Calculated properties

amorphous SiO<sub>2</sub> with 4.1 OH/nm², reaction O-H* + HfCp2Me2 → O-Hf(C5H5)2Me* + CH4 (HfCp2Me2 = bis(cyclopentadienyl)dimethylhafnium) at a full inhibitor layer of acetic acid (bound by AcOH + OH* → C2H3O2* + H2O; 3.4 per nm²), 1.45 nm² cell, gas at 10 Pa by transition-state theory on HSE06-D3(BJ)//r2SCAN+rVV10 (remark: not checked against measurements; a spectator ligand has slipped on or left its metal; one patch of a glass that a learned potential made; the slab has a lower form; with estimated vibrations) => log10(r<sub>net</sub> / s⁻¹) per site at 150 °C, competing reactions neglected -13.4, log10(r<sub>net</sub> / s⁻¹) per site at 250 °C, competing reactions neglected -11.2, log10(r<sub>net</sub> / s⁻¹) per site at 350 °C, competing reactions neglected -9.7
amorphous HfO<sub>2</sub> with 6.7 OH/nm², reaction MoO2Cl2 → MoO2Cl* + Cl* at a full inhibitor layer of ethanol (bound by EtOH + OH* → C2H5O* + H2O; 5.9 per nm²), 1.19 nm² cell, gas at 10 Pa by transition-state theory on r2SCAN+rVV10 (remark: not checked against measurements; one patch of a glass that a learned potential made; the product can fall back, so it assumes a further step that takes 1 s; with estimated vibrations) => log10(r<sub>net</sub> / s⁻¹) per site at 250 °C, competing reactions neglected -17.6, log10(r<sub>net</sub> / s⁻¹) per site at 400 °C, competing reactions neglected -16.8, log10(r<sub>net</sub> / s⁻¹) per site at 550 °C, competing reactions neglected -16.2
w-CoO(0001) with a bridging OH density of 5.7 × 10¹⁴ cm⁻² (Co native oxide model), reaction MoO2Cl2 → MoO2Cl* + Cl* at a full inhibitor layer of acetic acid (bound by AcOH + OH* → C2H3O2* + H2O; 5.7 per nm²), 1.40 nm² cell, gas at 10 Pa by transition-state theory on r2SCAN+rVV10 (remark: not checked against measurements; from a constrained structure, not a true saddle; its electronic state is in doubt; other bonds change too; the product can fall back, so it assumes a further step that takes 1 s; with estimated vibrations) => log10(r<sub>net</sub> / s⁻¹) per site at 250 °C, competing reactions neglected -15.5, log10(r<sub>net</sub> / s⁻¹) per site at 400 °C, competing reactions neglected -14.9, log10(r<sub>net</sub> / s⁻¹) per site at 550 °C, competing reactions neglected -14.6
bare TiN(100), reaction Ru(tmm)(CO)3 → Ru(tmm)(CO)2* + CO* (Ru(tmm)(CO)3 = tricarbonyl(trimethylenemethane)ruthenium) at a full inhibitor layer of benzotriazole (bound by benzotriazole → C6H4N3* + ½ H2; 5.0 per nm²), 1.78 nm² cell, gas at 10 Pa by transition-state theory on r2SCAN+rVV10 (remark: not checked against measurements; a surface atom is drawn up, over an unknown barrier; from a constrained structure, not a true saddle; its electronic state is in doubt; the final products' energy is unknown; with estimated vibrations) => log10(r<sub>net</sub> / s⁻¹) per site at 150 °C, competing reactions neglected -69.2, log10(r<sub>net</sub> / s⁻¹) per site at 250 °C, competing reactions neglected -56.5, log10(r<sub>net</sub> / s⁻¹) per site at 350 °C, competing reactions neglected -47.7
amorphous Si3N4 with 4.3 F and 4.3 NH per nm², reaction N-H* + HfCp(NMe2)3 → N-Hf(C5H5)(NMe2)2* + HNMe2 (HfCp(NMe2)3 = (cyclopentadienyl)tris(dimethylamido)hafnium), 1.16 nm² cell, gas at 10 Pa by transition-state theory on ωB97M-V//r2SCAN+rVV10 (remark: r2SCAN+rVV10 missed its lab check on sticking probabilities; crowded by its periodic images; its edge-sharing tetrahedra may be unusually reactive; one patch of a glass that a learned potential made; other bonds change too; the adsorbed molecule has a nearly broken bond; the slab has a lower form) => log10(r<sub>net</sub> / s⁻¹) per site at 150 °C, competing reactions neglected 0.0, log10(r<sub>net</sub> / s⁻¹) per site at 250 °C, competing reactions neglected -1.1, log10(r<sub>net</sub> / s⁻¹) per site at 350 °C, competing reactions neglected -1.9, log10(r<sub>net</sub> / s⁻¹) per site at 450 °C, competing reactions neglected -2.4
amorphous Ta<sub>2</sub>O<sub>5</sub> with 4.7 OH/nm², reaction O-H* + Ru(EtCp)(dmpd) → O-Ru(EtCp)* + Hdmpd (Ru(EtCp)(dmpd) = (2,4-dimethylpentadienyl)(ethylcyclopentadienyl)ruthenium), 1.27 nm² cell, gas at 10 Pa by transition-state theory on rev-vdW-DF2//r2SCAN+rVV10 (remark: this method missed its lab check on sticking probabilities; a lower path may exist; one patch of a glass that a learned potential made; the product can fall back, so it assumes a further step that takes 1 s; the saddle may be that of another motion; the slab has a lower form; with estimated vibrations) => log10(r<sub>net</sub> / s⁻¹) per site at 150 °C, competing reactions neglected -7.1, log10(r<sub>net</sub> / s⁻¹) per site at 250 °C, competing reactions neglected -5.7, log10(r<sub>net</sub> / s⁻¹) per site at 350 °C, competing reactions neglected -4.0, log10(r<sub>net</sub> / s⁻¹) per site at 450 °C, competing reactions neglected -2.8
bare W(110), reaction AlMe2(OiPr) → AlC4H10O* + CH3* (AlMe2(OiPr) = isopropoxodimethylaluminium) at a full inhibitor layer of (dimethylamino)trimethylsilane (bound by SiMe3(NMe2) → SiC5H14N* + ½ H2; 2.0 per nm²), less one molecule per cell,, 1.48 nm² cell, gas at 10 Pa by transition-state theory on optB88-vdW//r2SCAN+rVV10 (remark: not checked against measurements; from a constrained structure, not a true saddle; the product can fall back, so it assumes a further step that takes 1 s; with estimated vibrations) => log10(r<sub>net</sub> / s⁻¹) per site at 150 °C, competing reactions neglected -0.3, log10(r<sub>net</sub> / s⁻¹) per site at 250 °C, competing reactions neglected -0.3, log10(r<sub>net</sub> / s⁻¹) per site at 350 °C, competing reactions neglected -0.2
pristine Ru(0001), reaction Ru(EtCp)2 → C14H17Ru* + H* (by C-H scission; Ru(EtCp)2 = bis(ethylcyclopentadienyl)ruthenium) at a full inhibitor layer of ethanol (bound by EtOH → C2H5O* + ½ H2; 5.7 per nm²), less one molecule per cell,, 1.57 nm² cell, gas at 10 Pa by transition-state theory on optB88-vdW//r2SCAN+rVV10 (remark: not checked against measurements; an unconfirmed saddle; assumes that the H is carried off; the inhibitors move aside, over an unknown barrier; with estimated vibrations) => log10(r<sub>net</sub> / s⁻¹) per site at 150 °C, competing reactions neglected -2.2, log10(r<sub>net</sub> / s⁻¹) per site at 250 °C, competing reactions neglected -2.1, log10(r<sub>net</sub> / s⁻¹) per site at 350 °C, competing reactions neglected -2.0